Simulation summary

| Compound | Case | Theory | Remark | ⁶⁹Ga isotropic hyperfine coupling [MHz] | ⁶⁹Ga anisotropic hyperfine parameter b (A∥ = a + 2b) [MHz] |
|---|---|---|---|---|---|
| alpha-GaN | potassium on the gallium site (K_Ga), charge +1, spin 3/2, about Cs symmetry, nucleus: Ga with 4 N at 1.92 to 1.96 Å, 1.96 Å from the atom with the most spin, mean of 2 alike | PBEsol on HSE06 geometries | a state with opposed spins is lower; the ground state is unsure; the isotropic part lacks core polarization | -22.6 | 0.93 |
| beta-Ga2O3 | molybdenum on the gallium site (Mo_Ga), charge +1, spin 1, on the Ga site with 6 O at a mean 2.00 Å, about C1 symmetry, nucleus: Ga with 6 O at 1.92 to 2.12 Å, 3.12 Å from the atom with the most spin | r²SCAN on HSE06 geometries | the isotropic part lacks core polarization; in a test radical the isotropic part was over 25% off the all-electron value | 81.8 | 1.37 |